Simulation summary

Crystal & Case & Method & Remark & Result \\
\hline
gaseous Sn(allyl)2 & name: bis(allyl)tin & binary-encounter-Bethe (BEB) theory on Hartree-Fock orbitals with an ωB97M-V threshold & not checked against measurements & maximum total electron ionization cross section σ$_{max}$ 19.4 Å²; energy of the electron-impact ionisation cross-section maximum 66 eV \\
gaseous Me2CO & name: acetone & binary-encounter-Bethe (BEB) theory on Hartree-Fock orbitals with an ωB97M-V threshold & - & maximum total electron ionization cross section σ$_{max}$ 8.58 Å² \\
gaseous AsH2(NCO) & name: (isocyanato)arsine & binary-encounter-Bethe (BEB) theory on Hartree-Fock orbitals with an ωB97M-V threshold & not checked against measurements & maximum total electron ionization cross section σ$_{max}$ 8.24 Å²; energy of the electron-impact ionisation cross-section maximum 78 eV \\
gaseous GeCl3(OiPr) & name: trichloro(isopropoxy)germane & binary-encounter-Bethe (BEB) theory on Hartree-Fock orbitals with an ωB97M-V threshold & not checked against measurements & maximum total electron ionization cross section σ$_{max}$ 20.2 Å²; energy of the electron-impact ionisation cross-section maximum 76 eV \\
gaseous ZrCpCl & name: chloro(cyclopentadienyl)zirconium & binary-encounter-Bethe (BEB) theory on Hartree-Fock orbitals with an ωB97M-V threshold & not checked against measurements; Hartree-Fock's electronic state may differ from DFT's & maximum total electron ionization cross section σ$_{max}$ 18.8 Å²; energy of the electron-impact ionisation cross-section maximum 69 eV \\
gaseous Al(CH2SiMe3)Cl2 & name: dichloro(trimethylsilylmethyl)aluminium & binary-encounter-Bethe (BEB) theory on Hartree-Fock orbitals with an ωB97M-V threshold & not checked against measurements & maximum total electron ionization cross section σ$_{max}$ 22.7 Å²; energy of the electron-impact ionisation cross-section maximum 70 eV \\
gaseous Ni(CO)3(NH3) & name: amminetricarbonylnickel & binary-encounter-Bethe (BEB) theory on Hartree-Fock orbitals with an ωB97M-V threshold & not checked against measurements; its ionization threshold is unsure; Hartree-Fock's electronic state may differ from DFT's & maximum total electron ionization cross section σ$_{max}$ 14.3 Å²; energy of the electron-impact ionisation cross-section maximum 104 eV \\
gaseous MoCp2H & name: bis(cyclopentadienyl)hydridomolybdenum & binary-encounter-Bethe (BEB) theory on Hartree-Fock orbitals with an ωB97M-V threshold & not checked against measurements; Hartree-Fock's electronic state may differ from DFT's & maximum total electron ionization cross section σ$_{max}$ 27.7 Å²; energy of the electron-impact ionisation cross-section maximum 72 eV \\
gaseous RhF(NH2) & name: amidofluororhodium & binary-encounter-Bethe (BEB) theory on Hartree-Fock orbitals with an ωB97M-V threshold & not checked against measurements; its ionization threshold is unsure; Hartree-Fock's electronic state may differ from DFT's; a ground state's spin is unsure & maximum total electron ionization cross section σ$_{max}$ 8.10 Å²; energy of the electron-impact ionisation cross-section maximum 92 eV \\
gaseous GeHEt & name: ethylhydridogermanium & binary-encounter-Bethe (BEB) theory on Hartree-Fock orbitals with an ωB97M-V threshold & not checked against measurements & maximum total electron ionization cross section σ$_{max}$ 10.0 Å²; energy of the electron-impact ionisation cross-section maximum 63 eV \\
gaseous Mn(CO)2 & name: dicarbonylmanganese & binary-encounter-Bethe (BEB) theory on Hartree-Fock orbitals with an ωB97M-V threshold & not checked against measurements; Hartree-Fock's electronic state may differ from DFT's & maximum total electron ionization cross section σ$_{max}$ 9.08 Å²; energy of the electron-impact ionisation cross-section maximum 88 eV \\
gaseous Hdmamp & name: 1-dimethylamino-2-methyl-2-propanol & binary-encounter-Bethe (BEB) theory on Hartree-Fock orbitals with an ωB97M-V threshold & - & maximum total electron ionization cross section σ$_{max}$ 19.3 Å² \\
gaseous HfOF & name: fluorooxohafnium & binary-encounter-Bethe (BEB) theory on Hartree-Fock orbitals with an ωB97M-V threshold & not checked against measurements; Hartree-Fock's electronic state may differ from DFT's & maximum total electron ionization cross section σ$_{max}$ 6.66 Å²; energy of the electron-impact ionisation cross-section maximum 85 eV \\
gaseous BCl(NMe3) & name: chloro(trimethylamine)boron & binary-encounter-Bethe (BEB) theory on Hartree-Fock orbitals with an ωB97M-V threshold & not checked against measurements & maximum total electron ionization cross section σ$_{max}$ 15.9 Å²; energy of the electron-impact ionisation cross-section maximum 72 eV \\
gaseous TeHF & name: fluorohydridotellurium & binary-encounter-Bethe (BEB) theory on Hartree-Fock orbitals with an ωB97M-V threshold & not checked against measurements & maximum total electron ionization cross section σ$_{max}$ 5.91 Å²; energy of the electron-impact ionisation cross-section maximum 68 eV \\
gaseous Ti(NMe2)2 & name: bis(dimethylamido)titanium & binary-encounter-Bethe (BEB) theory on Hartree-Fock orbitals with an ωB97M-V threshold & not checked against measurements; Hartree-Fock's electronic state may differ from DFT's & maximum total electron ionization cross section σ$_{max}$ 19.9 Å²; energy of the electron-impact ionisation cross-section maximum 74 eV \\